Relaxed structures from a DFT study of the etch step (*NH)SiF(CH3)2 + H2O(g) → *NH2 + SiF(CH3)2(OH)(g) (H2O breaking the last Si-N back bond) on α-cristobalite SiO2(101) with 4.9 single silanols per nm²

They can include metastable forms, forms that only their symmetry keeps from distorting, and reference structures, such as a clean host or a free molecule. Many lattices were held, and may come from another functional. Learned potentials proposed many of the starting structures, and made any amorphous part.

A slab (2 C, 1 F, 24 H, 1 N, 64 O and 33 Si atoms), relaxed in r2SCAN+rVV10 with the first 40 atoms held:
125
Lattice="12.8567 0 0 -2.0524 12.6918 0 0 0 27.5" pbc="T T F"
H 7.08 2.814 6
H 3.353 5.987 6
H -0.375 9.16 6
H 8.755 12.333 6
H 1.73 0.184 6.474
H 10.859 3.357 6.474
H 7.132 6.53 6.474
H 3.405 9.703 6.474
O 5.86 1.102 7.332
O 2.133 4.275 7.332
O 11.262 7.448 7.332
O 7.535 10.621 7.332
Si 6.589 2.542 7.355
Si 2.862 5.715 7.355
Si -0.866 8.888 7.355
Si 8.264 12.061 7.355
Si 2.254 0.295 7.843
O 9.267 0.518 7.773
Si 11.383 3.467 7.843
O 5.539 3.691 7.773
Si 7.656 6.64 7.843
O 1.812 6.864 7.773
Si 3.929 9.813 7.843
O 10.941 10.037 7.773
O 0 2.816 7.898
O 9.129 5.989 7.898
O 5.402 9.162 7.898
O 1.675 12.335 7.898
Si 5.232 0.017 8.345
O 2.383 1.84 8.29
Si 1.505 3.19 8.345
O 11.512 5.013 8.29
Si 10.634 6.363 8.345
O 7.785 8.186 8.29
Si 6.907 9.536 8.345
O 4.058 11.358 8.29
O 7.806 2.577 8.414
O 4.078 5.75 8.414
O 0.351 8.923 8.414
O 9.481 12.096 8.414
Si 5.38 4.893 8.849
Si 9.105 1.718 8.854
O 10.407 2.676 8.866
O 6.68 5.851 8.864
Si 1.651 8.064 8.853
O 2.953 9.02 8.864
Si 10.782 11.238 8.856
O -0.775 12.196 8.865
O 5.222 0.672 9.82
O 1.518 3.84 9.818
O 10.655 7.013 9.82
O 6.919 10.185 9.821
O 5.207 4.307 10.345
O 1.464 7.465 10.342
O 8.918 1.145 10.358
O 10.602 10.663 10.356
O 0.032 2.202 11.238
O 9.161 5.39 11.238
Si 4.572 0.47 11.283
Si 0.828 3.614 11.253
Si 9.967 6.798 11.256
O 5.424 8.578 11.261
Si 6.238 9.978 11.265
O 1.738 11.743 11.302
O 3.565 1.69 11.621
O -0.189 4.832 11.566
O 8.962 8.019 11.576
O 5.246 11.211 11.585
Si 9.384 1.388 11.89
Si 5.66 4.566 11.877
Si 1.925 7.709 11.877
Si 11.07 10.894 11.894
O 10.846 0.776 12.175
O 9.505 2.961 12.235
O 7.124 3.952 12.189
O 5.793 6.14 12.2
O 3.394 7.095 12.155
O 2.048 9.28 12.199
O -0.32 10.292 12.171
O -1.686 12.467 12.243
O 5.769 0.526 12.37
Si 12.402 1.153 12.384
O 1.98 3.648 12.385
Si 8.678 4.339 12.378
O 11.119 6.808 12.394
Si 4.937 7.499 12.376
O 7.404 9.991 12.388
Si 1.235 10.662 12.413
Si -0.41 5.942 12.727
Si 8.727 9.131 12.735
Si 3.318 2.819 12.763
O 4.59 3.822 12.834
O 0.861 6.935 12.827
O 10.001 10.12 12.838
Si 4.998 12.302 12.761
O 8.314 0.652 12.872
O -0.201 1.834 13.843
O 8.944 4.994 13.848
O 5.178 8.128 13.859
O 1.486 11.246 13.899
H 9.871 4.99 14.135
O -0.772 5.201 14.136
O 8.367 8.391 14.144
H 0.703 1.764 14.186
O 2.961 2.176 14.205
H 6.101 8.147 14.155
H 2.422 11.337 14.159
N 4.644 11.466 14.199
H -0.362 4.345 14.308
H 8.791 7.543 14.322
H 4.917 10.49 14.251
H 3.656 1.713 14.696
H 8.084 1.409 14.814
H 6.468 3.962 14.762
H 4.835 11.935 15.077
F 5.177 1.298 15.597
O 7.781 1.286 15.723
C 6.34 3.823 15.838
H 5.367 4.239 16.116
Si 6.451 2.042 16.292
H 7.12 4.402 16.339
C 6.351 1.667 18.091
H 6.364 0.587 18.26
H 5.434 2.068 18.528
H 7.2 2.1 18.626

A slab (2 C, 1 F, 24 H, 1 N, 64 O and 33 Si atoms), relaxed in r2SCAN+rVV10 with the first 40 atoms held:
125
Lattice="12.8567 0 0 -2.0524 12.6918 0 0 0 27.5" pbc="T T F"
H 7.08 2.814 6
H 3.353 5.987 6
H -0.375 9.16 6
H 8.755 12.333 6
H 1.73 0.184 6.474
H 10.859 3.357 6.474
H 7.132 6.53 6.474
H 3.405 9.703 6.474
O 5.86 1.102 7.332
O 2.133 4.275 7.332
O 11.262 7.448 7.332
O 7.535 10.621 7.332
Si 6.589 2.542 7.355
Si 2.862 5.715 7.355
Si -0.866 8.888 7.355
Si 8.264 12.061 7.355
Si 2.254 0.295 7.843
O 9.267 0.518 7.773
Si 11.383 3.467 7.843
O 5.539 3.691 7.773
Si 7.656 6.64 7.843
O 1.812 6.864 7.773
Si 3.929 9.813 7.843
O 10.941 10.037 7.773
O 0 2.816 7.898
O 9.129 5.989 7.898
O 5.402 9.162 7.898
O 1.675 12.335 7.898
Si 5.232 0.017 8.345
O 2.383 1.84 8.29
Si 1.505 3.19 8.345
O 11.512 5.013 8.29
Si 10.634 6.363 8.345
O 7.785 8.186 8.29
Si 6.907 9.536 8.345
O 4.058 11.358 8.29
O 7.806 2.577 8.414
O 4.078 5.75 8.414
O 0.351 8.923 8.414
O 9.481 12.096 8.414
Si 10.78 11.24 8.846
Si 9.107 1.721 8.853
O 10.41 2.676 8.866
Si 5.379 4.893 8.859
O 6.683 5.848 8.864
Si 1.644 8.062 8.851
O 2.953 9.015 8.869
O -0.771 12.192 8.868
O 5.249 0.652 9.824
O 1.553 3.829 9.825
O 10.687 7.009 9.818
O 6.909 10.14 9.85
O 1.384 7.475 10.33
O 10.558 10.671 10.339
O 8.935 1.15 10.357
O 5.209 4.333 10.368
O 0.165 2.099 11.216
O 9.261 5.302 11.205
Si 4.656 0.395 11.297
Si 0.908 3.537 11.268
Si 10.038 6.722 11.257
Si 6.314 9.884 11.332
O 1.86 11.651 11.334
O 5.536 8.474 11.358
O -0.145 4.706 11.626
O 9.007 7.912 11.61
O 3.608 1.571 11.661
O 5.303 11.086 11.727
Si 1.949 7.615 11.841
Si -1.727 10.832 11.843
Si 9.463 1.35 11.877
Si 5.703 4.527 11.903
O 3.416 6.958 11.903
O -0.257 10.189 11.951
O 10.936 0.724 12.085
O 7.184 3.913 12.118
O 9.573 2.911 12.279
O 5.797 6.073 12.347
O 2.094 9.168 12.267
O -1.589 12.385 12.279
O 5.872 0.473 12.356
Si 12.484 1.074 12.356
O 2.063 3.554 12.402
Si 8.731 4.287 12.359
O 11.199 6.734 12.381
Si 4.884 7.416 12.415
O 7.521 9.909 12.42
Si 1.266 10.545 12.367
Si 3.397 2.724 12.783
Si -0.354 5.852 12.754
O 0.937 6.819 12.828
Si 8.851 9.047 12.751
O 10.115 10.047 12.825
Si 5.106 12.278 12.804
O 8.444 0.567 12.856
O 4.681 3.699 12.85
O -0.178 1.769 13.821
O 8.944 5.005 13.812
O 4.729 8.027 13.883
O 1.429 11.055 13.899
H 1.209 11.963 14.129
H 0.714 1.725 14.192
O 3.059 2.053 14.226
H 9.852 4.984 14.152
O -0.733 5.151 14.177
H 8.675 7.367 14.221
O 8.676 8.334 14.209
H -0.361 4.278 14.346
H 4.284 10.773 14.318
N 4.824 11.639 14.368
H 5.422 8.446 14.458
H 3.781 1.675 14.749
H 7.329 2.075 14.981
H 6.255 10.242 15.077
H 7.286 9.081 15.171
O 6.392 9.353 15.445
F 4.933 0.48 15.539
Si 4.401 12.597 15.744
H 8.585 1.144 15.797
C 7.525 1.406 15.825
H 7.334 1.966 16.744
H 3.661 10.694 17.099
C 4.336 11.542 17.252
H 5.322 11.136 17.491
H 3.974 12.11 18.113

A slab (2 C, 1 F, 24 H, 1 N, 64 O and 33 Si atoms), relaxed in r2SCAN+rVV10 with the first 40 atoms held:
125
Lattice="12.8567 0 0 -2.0524 12.6918 0 0 0 27.5" pbc="T T F"
H 7.08 2.814 6
H 3.353 5.987 6
H -0.375 9.16 6
H 8.755 12.333 6
H 1.73 0.184 6.474
H 10.859 3.357 6.474
H 7.132 6.53 6.474
H 3.405 9.703 6.474
O 5.86 1.102 7.332
O 2.133 4.275 7.332
O 11.262 7.448 7.332
O 7.535 10.621 7.332
Si 6.589 2.542 7.355
Si 2.862 5.715 7.355
Si -0.866 8.888 7.355
Si 8.264 12.061 7.355
Si 2.254 0.295 7.843
O 9.267 0.518 7.773
Si 11.383 3.467 7.843
O 5.539 3.691 7.773
Si 7.656 6.64 7.843
O 1.812 6.864 7.773
Si 3.929 9.813 7.843
O 10.941 10.037 7.773
O 0 2.816 7.898
O 9.129 5.989 7.898
O 5.402 9.162 7.898
O 1.675 12.335 7.898
Si 5.232 0.017 8.345
O 2.383 1.84 8.29
Si 1.505 3.19 8.345
O 11.512 5.013 8.29
Si 10.634 6.363 8.345
O 7.785 8.186 8.29
Si 6.907 9.536 8.345
O 4.058 11.358 8.29
O 7.806 2.577 8.414
O 4.078 5.75 8.414
O 0.351 8.923 8.414
O 9.481 12.096 8.414
Si 10.782 11.24 8.849
Si 9.104 1.719 8.855
O 10.409 2.673 8.866
Si 5.378 4.895 8.863
O 6.684 5.845 8.865
Si 1.644 8.064 8.851
O 2.954 9.013 8.868
O -0.772 12.195 8.866
O 5.27 0.667 9.816
O 1.539 3.824 9.827
O 10.678 6.999 9.822
O 6.929 10.133 9.849
O 1.375 7.497 10.338
O 10.588 10.674 10.349
O 8.906 1.153 10.358
O 5.187 4.366 10.383
O 0.074 2.141 11.215
O 9.216 5.309 11.212
O 1.806 11.629 11.197
Si 4.612 0.374 11.252
Si 0.868 3.554 11.263
Si 10.002 6.727 11.253
O 5.503 8.444 11.289
Si 6.281 9.862 11.304
O 3.559 1.551 11.594
O -0.154 4.755 11.608
O 8.981 7.932 11.581
O 5.261 11.073 11.642
Si 9.377 1.347 11.896
Si 5.636 4.537 11.935
Si 1.904 7.659 11.859
Si 11.077 10.878 11.879
O 3.369 7.01 11.965
O 10.856 0.745 12.128
O -0.303 10.272 12.102
O 7.125 3.951 12.159
O 9.482 2.909 12.302
O 2.048 9.217 12.275
Si 1.249 10.617 12.343
O -1.672 12.438 12.286
O 5.777 0.405 12.37
Si 12.401 1.124 12.368
O 2.022 3.544 12.399
Si 8.677 4.306 12.376
O 5.711 6.076 12.425
O 11.151 6.744 12.39
Si 4.857 7.456 12.417
O 7.444 9.87 12.437
Si 3.342 2.671 12.746
Si 8.8 9.043 12.744
O 8.341 0.544 12.845
O 4.61 3.668 12.842
Si -0.389 5.877 12.754
O 0.88 6.874 12.841
O 10.036 10.08 12.82
Si 5.03 12.212 12.773
O -0.241 1.84 13.821
O 8.927 5.039 13.817
O 4.777 8.221 13.826
O 1.475 11.344 13.792
H 9.837 4.994 14.149
H 2.395 11.305 14.103
H 3.235 0.97 14.185
H 0.658 1.788 14.177
O 3.027 1.915 14.158
O -0.751 5.147 14.166
H 8.753 7.312 14.16
O 8.665 8.276 14.18
H 4.696 10.403 14.155
N 4.696 11.422 14.249
H -0.423 4.248 14.292
H 5.46 8.305 14.548
H 5.997 1.599 15.284
H 7.344 8.631 15.35
H 7.761 1.529 15.391
C 6.834 1.171 15.847
O 6.466 8.693 15.77
Si 4.706 12.02 15.863
H 6.42 9.584 16.143
H 2.334 11.669 16.478
F 6.046 11.453 16.581
H 3.289 10.207 16.737
C 3.303 11.298 16.826
H 6.782 1.568 16.865
H 3.389 11.544 17.888

A slab (2 C, 1 F, 24 H, 1 N, 64 O and 33 Si atoms), relaxed in r2SCAN+rVV10 with the first 40 atoms held:
125
Lattice="12.8567 0 0 -2.0524 12.6918 0 0 0 27.5" pbc="T T F"
H 7.08 2.814 6
H 3.353 5.987 6
H -0.375 9.16 6
H 8.755 12.333 6
H 1.73 0.184 6.474
H 10.859 3.357 6.474
H 7.132 6.53 6.474
H 3.405 9.703 6.474
O 5.86 1.102 7.332
O 2.133 4.275 7.332
O 11.262 7.448 7.332
O 7.535 10.621 7.332
Si 6.589 2.542 7.355
Si 2.862 5.715 7.355
Si -0.866 8.888 7.355
Si 8.264 12.061 7.355
Si 2.254 0.295 7.843
O 9.267 0.518 7.773
Si 11.383 3.467 7.843
O 5.539 3.691 7.773
Si 7.656 6.64 7.843
O 1.812 6.864 7.773
Si 3.929 9.813 7.843
O 10.941 10.037 7.773
O 0 2.816 7.898
O 9.129 5.989 7.898
O 5.402 9.162 7.898
O 1.675 12.335 7.898
Si 5.232 0.017 8.345
O 2.383 1.84 8.29
Si 1.505 3.19 8.345
O 11.512 5.013 8.29
Si 10.634 6.363 8.345
O 7.785 8.186 8.29
Si 6.907 9.536 8.345
O 4.058 11.358 8.29
O 7.806 2.577 8.414
O 4.078 5.75 8.414
O 0.351 8.923 8.414
O 9.481 12.096 8.414
Si 10.777 11.24 8.846
Si 9.105 1.72 8.855
O 10.411 2.672 8.866
Si 5.379 4.896 8.858
O 6.685 5.845 8.865
Si 1.644 8.065 8.857
O 2.954 9.014 8.868
O -0.772 12.189 8.868
O 5.255 0.638 9.834
O 1.554 3.815 9.831
O 10.697 7.004 9.818
O 6.95 10.132 9.845
O 10.528 10.68 10.338
O 8.904 1.163 10.36
O 5.196 4.359 10.376
O 1.386 7.51 10.351
O 0.146 2.077 11.208
O 9.267 5.278 11.187
Si 10.034 6.705 11.248
Si 4.658 0.347 11.301
Si 0.901 3.51 11.268
O 5.503 8.466 11.286
Si 6.306 9.869 11.302
O 1.837 11.614 11.297
O -0.147 4.681 11.628
O 8.995 7.89 11.586
O 5.311 11.098 11.625
O 3.6 1.522 11.666
Si 11.082 10.822 11.848
Si 9.41 1.34 11.889
Si 5.685 4.557 11.911
Si 1.915 7.642 11.878
O -0.303 10.181 11.936
O 3.391 7.007 11.957
O 10.891 0.719 12.067
O 7.165 3.95 12.125
Si 12.434 1.065 12.346
O 9.53 2.899 12.312
O -1.642 12.373 12.307
O 5.84 0.395 12.395
O 2.059 3.507 12.402
Si 8.718 4.293 12.359
O 5.76 6.096 12.386
O 11.187 6.711 12.38
Si 4.878 7.461 12.409
O 2.023 9.182 12.363
O 7.474 9.845 12.431
Si 1.205 10.571 12.374
Si 8.817 9.005 12.746
Si 3.412 2.694 12.759
O 4.66 3.708 12.845
Si -0.369 5.826 12.755
O 0.913 6.801 12.839
O 10.067 10.025 12.82
Si 5.097 12.2 12.798
O 8.395 0.551 12.862
O -0.245 1.792 13.803
O 8.943 5.048 13.794
O 4.798 8.185 13.835
O 1.278 11.205 13.866
H 1.175 12.158 13.968
H 9.846 5.002 14.146
H 8.738 7.265 14.142
H 4.645 10.388 14.11
H 0.604 1.646 14.235
O 3.191 1.936 14.199
O -0.739 5.101 14.17
O 8.68 8.232 14.179
H -0.467 4.179 14.26
N 4.877 11.372 14.256
H 5.487 8.279 14.553
H 3.527 2.375 14.984
H 6.058 1.481 15.31
H 7.364 8.569 15.347
H 7.81 1.434 15.498
O 6.489 8.609 15.777
C 6.87 1.062 15.914
Si 4.763 11.905 15.876
H 6.429 9.5 16.15
H 2.386 11.401 16.288
H 3.411 10.029 16.682
C 3.337 11.12 16.747
F 6.077 11.358 16.664
H 6.773 1.447 16.932
H 3.315 11.39 17.806

A slab (2 C, 1 F, 24 H, 1 N, 64 O and 33 Si atoms), relaxed in r2SCAN+rVV10 with the first 40 atoms held:
125
Lattice="12.8567 0 0 -2.0524 12.6918 0 0 0 27.5" pbc="T T F"
H 7.08 2.814 6
H 3.353 5.987 6
H -0.375 9.16 6
H 8.755 12.333 6
H 1.73 0.184 6.474
H 10.859 3.357 6.474
H 7.132 6.53 6.474
H 3.405 9.703 6.474
O 5.86 1.102 7.332
O 2.133 4.275 7.332
O 11.262 7.448 7.332
O 7.535 10.621 7.332
Si 6.589 2.542 7.355
Si 2.862 5.715 7.355
Si -0.866 8.888 7.355
Si 8.264 12.061 7.355
Si 2.254 0.295 7.843
O 9.267 0.518 7.773
Si 11.383 3.467 7.843
O 5.539 3.691 7.773
Si 7.656 6.64 7.843
O 1.812 6.864 7.773
Si 3.929 9.813 7.843
O 10.941 10.037 7.773
O 0 2.816 7.898
O 9.129 5.989 7.898
O 5.402 9.162 7.898
O 1.675 12.335 7.898
Si 5.232 0.017 8.345
O 2.383 1.84 8.29
Si 1.505 3.19 8.345
O 11.512 5.013 8.29
Si 10.634 6.363 8.345
O 7.785 8.186 8.29
Si 6.907 9.536 8.345
O 4.058 11.358 8.29
O 7.806 2.577 8.414
O 4.078 5.75 8.414
O 0.351 8.923 8.414
O 9.481 12.096 8.414
Si 9.109 1.721 8.845
Si 10.775 11.235 8.847
O 10.41 2.677 8.866
Si 5.379 4.892 8.854
O 6.681 5.849 8.866
Si 1.651 8.065 8.856
O 2.953 9.023 8.866
O -0.774 12.188 8.869
O 5.229 0.64 9.833
O 1.539 3.831 9.826
O 10.675 7.011 9.82
O 6.912 10.187 9.825
O 8.938 1.134 10.34
O 10.518 10.64 10.324
O 5.208 4.309 10.354
O 1.476 7.489 10.357
O 9.244 5.323 11.221
Si 4.646 0.42 11.319
O 0.178 2.128 11.273
Si 0.911 3.572 11.285
Si 10.018 6.745 11.262
O 5.525 8.502 11.265
Si 6.295 9.926 11.291
O 1.849 11.682 11.405
O -0.139 4.747 11.637
O 8.986 7.934 11.612
O 3.617 1.613 11.679
O 5.27 11.107 11.699
Si 9.475 1.351 11.85
Si 11.097 10.797 11.826
Si 5.721 4.516 11.879
Si 1.973 7.68 11.891
O -0.289 10.146 11.893
O 10.942 0.721 12.078
O 7.193 3.893 12.108
O 3.45 7.066 12.11
O 9.594 2.914 12.228
O -1.599 12.358 12.215
O 5.841 6.081 12.253
O 2.083 9.235 12.306
O 5.877 0.516 12.367
Si 12.496 1.047 12.354
O 2.08 3.622 12.402
Si 8.739 4.277 12.357
O 11.184 6.764 12.383
Si 4.992 7.449 12.383
O 7.489 9.958 12.383
Si 1.185 10.578 12.397
O 8.459 0.563 12.828
Si 3.397 2.768 12.797
Si -0.357 5.902 12.757
O 0.933 6.87 12.834
Si 8.786 9.068 12.753
O 10.086 10.028 12.831
Si 5.098 12.29 12.792
O 4.688 3.741 12.856
O 8.955 4.95 13.826
O -0.175 1.649 13.865
O 5.186 8.104 13.861
O 1.03 11.128 13.902
H 0.729 1.62 14.213
O 3.03 2.134 14.247
H 9.852 4.879 14.186
O -0.732 5.231 14.194
H 6.097 8.121 14.191
O 8.421 8.365 14.176
H 8.804 7.498 14.353
H 1.736 11.577 14.382
N 4.811 11.681 14.351
H -0.212 4.477 14.489
H 4.902 10.679 14.482
H 9.723 0.409 14.597
H 6.656 2.136 14.581
H 3.635 1.515 14.677
H 11.043 1.03 15.039
O 10.168 0.783 15.367
F 4.672 0.08 15.488
C 6.905 1.687 15.549
H 7.99 1.744 15.678
Si 4.26 12.639 15.664
H 6.431 2.296 16.324
H 4.128 10.763 17.249
C 4.534 11.778 17.268
H 5.604 11.714 17.48
H 4.056 12.315 18.091

A slab (17 H, 1 N, 63 O and 32 Si atoms), relaxed in r2SCAN+rVV10 with the first 40 atoms held:
113
Lattice="12.8567 0 0 -2.0524 12.6918 0 0 0 27.5" pbc="T T F"
H 7.08 2.814 6
H 3.353 5.987 6
H -0.375 9.16 6
H 8.755 12.333 6
H 1.73 0.184 6.474
H 10.859 3.357 6.474
H 7.132 6.53 6.474
H 3.405 9.703 6.474
O 5.86 1.102 7.332
O 2.133 4.275 7.332
O 11.262 7.448 7.332
O 7.535 10.621 7.332
Si 6.589 2.542 7.355
Si 2.862 5.715 7.355
Si -0.866 8.888 7.355
Si 8.264 12.061 7.355
Si 2.254 0.295 7.843
O 9.267 0.518 7.773
Si 11.383 3.467 7.843
O 5.539 3.691 7.773
Si 7.656 6.64 7.843
O 1.812 6.864 7.773
Si 3.929 9.813 7.843
O 10.941 10.037 7.773
O 0 2.816 7.898
O 9.129 5.989 7.898
O 5.402 9.162 7.898
O 1.675 12.335 7.898
Si 5.232 0.017 8.345
O 2.383 1.84 8.29
Si 1.505 3.19 8.345
O 11.512 5.013 8.29
Si 10.634 6.363 8.345
O 7.785 8.186 8.29
Si 6.907 9.536 8.345
O 4.058 11.358 8.29
O 7.806 2.577 8.414
O 4.078 5.75 8.414
O 0.351 8.923 8.414
O 9.481 12.096 8.414
Si 1.646 8.065 8.85
Si 9.105 1.719 8.855
O 10.408 2.674 8.865
Si 5.377 4.892 8.855
O 6.68 5.848 8.867
O 2.956 9.013 8.869
Si 10.784 11.24 8.854
O -0.772 12.197 8.864
O 5.268 0.672 9.814
O 1.546 3.833 9.822
O 10.66 7.002 9.824
O 6.91 10.143 9.844
O 1.396 7.489 10.337
O 8.911 1.154 10.358
O 5.175 4.331 10.36
O 10.616 10.675 10.358
O 0.071 2.156 11.201
O 9.187 5.344 11.229
O 1.828 11.635 11.214
Si 4.613 0.389 11.253
Si 0.864 3.568 11.253
Si 9.988 6.755 11.265
O 5.478 8.499 11.323
Si 6.287 9.907 11.315
O 3.548 1.559 11.585
O -0.156 4.771 11.586
O 8.984 7.967 11.607
O 5.266 11.112 11.665
Si 9.389 1.37 11.893
Si 5.639 4.5 11.903
Si 1.905 7.661 11.862
Si -1.76 10.892 11.892
O 3.372 7.003 12.006
O 10.862 0.758 12.131
O 7.123 3.912 12.129
O -0.28 10.301 12.142
O 9.508 2.937 12.275
O 2.061 9.215 12.271
O -1.659 12.46 12.275
O 5.783 0.459 12.365
Si 12.408 1.14 12.36
O 2.016 3.561 12.391
Si 8.664 4.311 12.37
O 5.726 6.053 12.353
O 11.15 6.748 12.39
Si 4.884 7.431 12.379
O 7.463 9.923 12.422
Si 1.28 10.628 12.372
Si 3.328 2.677 12.738
Si -0.393 5.877 12.747
O 4.602 3.672 12.833
O 0.878 6.877 12.84
Si 8.802 9.079 12.782
O 10.047 10.111 12.834
Si 5.029 12.266 12.78
O 8.345 0.592 12.853
O -0.226 1.867 13.808
O 8.857 5.016 13.83
O 5 8.156 13.834
O 1.561 11.336 13.814
H 2.503 11.317 14.086
H 3.27 1.011 14.228
H 0.675 1.81 14.159
O 2.992 1.935 14.15
H -0.457 4.203 14.229
H 9.763 5.027 14.172
O -0.728 5.127 14.153
H 8.56 7.405 14.232
O 8.658 8.364 14.225
N 4.637 11.489 14.254
H 4.997 10.546 14.366
H 4.918 7.607 14.618
H 4.761 12.002 15.117

A slab (17 H, 1 N, 63 O and 32 Si atoms), relaxed in r2SCAN+rVV10 with the first 40 atoms held:
113
Lattice="12.8567 0 0 -2.0524 12.6918 0 0 0 27.5" pbc="T T F"
H 7.08 2.814 6
H 3.353 5.987 6
H -0.375 9.16 6
H 8.755 12.333 6
H 1.73 0.184 6.474
H 10.859 3.357 6.474
H 7.132 6.53 6.474
H 3.405 9.703 6.474
O 5.86 1.102 7.332
O 2.133 4.275 7.332
O 11.262 7.448 7.332
O 7.535 10.621 7.332
Si 6.589 2.542 7.355
Si 2.862 5.715 7.355
Si -0.866 8.888 7.355
Si 8.264 12.061 7.355
Si 2.254 0.295 7.843
O 9.267 0.518 7.773
Si 11.383 3.467 7.843
O 5.539 3.691 7.773
Si 7.656 6.64 7.843
O 1.812 6.864 7.773
Si 3.929 9.813 7.843
O 10.941 10.037 7.773
O 0 2.816 7.898
O 9.129 5.989 7.898
O 5.402 9.162 7.898
O 1.675 12.335 7.898
Si 5.232 0.017 8.345
O 2.383 1.84 8.29
Si 1.505 3.19 8.345
O 11.512 5.013 8.29
Si 10.634 6.363 8.345
O 7.785 8.186 8.29
Si 6.907 9.536 8.345
O 4.058 11.358 8.29
O 7.806 2.577 8.414
O 4.078 5.75 8.414
O 0.351 8.923 8.414
O 9.481 12.096 8.414
Si 9.105 1.719 8.854
O 10.408 2.675 8.865
Si 5.378 4.891 8.854
O 6.68 5.848 8.866
Si 1.651 8.065 8.854
O 2.954 9.02 8.866
Si 10.782 11.239 8.856
O -0.774 12.196 8.866
O 5.254 0.673 9.814
O 1.526 3.831 9.824
O 10.658 7.004 9.823
O 6.902 10.179 9.827
O 8.912 1.15 10.355
O 5.183 4.312 10.351
O 1.456 7.493 10.354
O 10.599 10.671 10.359
Si 4.577 0.425 11.25
O 0.048 2.176 11.231
O 9.169 5.355 11.229
O 1.75 11.691 11.223
Si 0.842 3.59 11.26
Si 9.968 6.766 11.256
O 5.457 8.514 11.255
Si 6.236 9.936 11.274
O 3.54 1.623 11.568
O -0.173 4.803 11.584
O 8.959 7.983 11.577
O 5.209 11.132 11.632
Si 9.369 1.372 11.895
Si 5.639 4.522 11.892
Si 1.915 7.708 11.895
Si 11.058 10.888 11.901
O 10.839 0.765 12.158
O 7.115 3.924 12.153
O 3.384 7.096 12.155
O -0.322 10.302 12.173
O 9.493 2.941 12.265
O 5.753 6.088 12.266
O 2.034 9.274 12.268
O -1.699 12.456 12.278
O 5.743 0.476 12.367
Si 12.387 1.147 12.381
O 1.994 3.602 12.398
Si 8.659 4.318 12.375
O 11.12 6.778 12.394
Si 4.932 7.472 12.389
O 7.411 9.964 12.388
Si 1.233 10.671 12.384
Si 3.316 2.728 12.734
Si -0.41 5.917 12.74
Si 8.73 9.095 12.736
O 8.312 0.593 12.841
O 4.584 3.73 12.831
O 0.854 6.921 12.834
O 10.002 10.09 12.836
Si 4.99 12.276 12.765
O -0.233 1.851 13.836
O 8.897 5.017 13.832
O 1.514 11.38 13.826
O 5.164 8.143 13.856
O 2.983 1.972 14.14
O 8.385 8.351 14.144
H 2.454 11.356 14.101
H 3.281 1.056 14.224
H 0.678 1.811 14.164
H 9.809 4.98 14.159
O -0.759 5.178 14.15
H 6.08 8.141 14.171
N 4.605 11.487 14.233
H -0.41 4.287 14.281
H 8.726 7.457 14.268
H 4.893 10.517 14.319
H 4.768 11.972 15.105

A slab (17 H, 1 N, 63 O and 32 Si atoms), relaxed in r2SCAN+rVV10 with the first 40 atoms held:
113
Lattice="12.8567 0 0 -2.0524 12.6918 0 0 0 27.5" pbc="T T F"
H 7.08 2.814 6
H 3.353 5.987 6
H -0.375 9.16 6
H 8.755 12.333 6
H 1.73 0.184 6.474
H 10.859 3.357 6.474
H 7.132 6.53 6.474
H 3.405 9.703 6.474
O 5.86 1.102 7.332
O 2.133 4.275 7.332
O 11.262 7.448 7.332
O 7.535 10.621 7.332
Si 6.589 2.542 7.355
Si 2.862 5.715 7.355
Si -0.866 8.888 7.355
Si 8.264 12.061 7.355
Si 2.254 0.294 7.843
O 9.266 0.518 7.774
Si 11.383 3.467 7.843
O 5.539 3.691 7.774
Si 7.656 6.64 7.843
O 1.812 6.864 7.774
Si 3.929 9.813 7.843
O 10.942 10.037 7.774
O 0 2.816 7.898
O 9.129 5.989 7.898
O 5.402 9.162 7.898
O 1.675 12.335 7.898
Si 5.232 0.017 8.345
O 2.383 1.84 8.29
Si 1.505 3.19 8.345
O 11.512 5.013 8.29
Si 10.634 6.363 8.345
O 7.785 8.186 8.29
Si 6.907 9.536 8.345
O 4.058 11.358 8.29
O 7.806 2.577 8.414
O 4.078 5.75 8.414
O 0.351 8.923 8.414
O 9.48 12.096 8.414
Si 9.105 1.718 8.854
O 10.408 2.674 8.866
Si 5.378 4.891 8.854
O 6.68 5.849 8.866
Si 1.652 8.066 8.854
O 2.955 9.02 8.867
Si 10.782 11.239 8.855
O -0.774 12.196 8.866
O 5.256 0.678 9.811
O 1.523 3.831 9.826
O 10.651 7.004 9.825
O 6.903 10.184 9.825
O 8.91 1.14 10.352
O 5.186 4.312 10.351
O 1.458 7.493 10.354
O 10.605 10.665 10.357
Si 4.576 0.435 11.246
O 0.03 2.197 11.243
O 9.166 5.367 11.249
O 1.748 11.703 11.218
Si 0.838 3.602 11.264
Si 9.966 6.777 11.263
O 5.463 8.52 11.256
Si 6.237 9.945 11.272
O 3.54 1.634 11.563
O -0.163 4.827 11.588
O 8.963 7.999 11.587
O 5.206 11.139 11.625
Si 9.37 1.368 11.89
Si 5.643 4.525 11.892
Si 1.922 7.719 11.891
Si 11.066 10.896 11.895
O 10.838 0.757 12.157
O 9.496 2.938 12.245
O 7.116 3.924 12.159
O 3.39 7.103 12.153
O -0.316 10.308 12.175
O 5.757 6.091 12.263
O 2.046 9.286 12.253
O -1.688 12.467 12.253
O 5.742 0.486 12.363
Si 12.383 1.149 12.382
O 1.992 3.607 12.401
Si 8.662 4.314 12.383
O 11.123 6.796 12.396
Si 4.938 7.476 12.389
O 7.411 9.982 12.386
Si 1.24 10.679 12.379
Si 3.316 2.735 12.733
Si -0.405 5.94 12.743
Si 8.732 9.118 12.739
O 8.31 0.597 12.841
O 4.583 3.737 12.832
O 0.859 6.945 12.838
O 10.007 10.11 12.836
Si 4.987 12.281 12.76
O -0.237 1.826 13.847
O 1.527 11.381 13.822
O 8.903 4.981 13.85
O 5.17 8.145 13.857
O 2.987 1.975 14.138
H 2.471 11.359 14.09
H 3.291 1.061 14.222
H 0.673 1.787 14.174
H 9.817 4.951 14.171
O -0.758 5.21 14.157
H 6.085 8.14 14.174
O 8.374 8.396 14.156
N 4.595 11.486 14.224
H -0.352 4.354 14.334
H 8.788 7.546 14.343
H 4.892 10.519 14.309
H 4.755 11.968 15.099
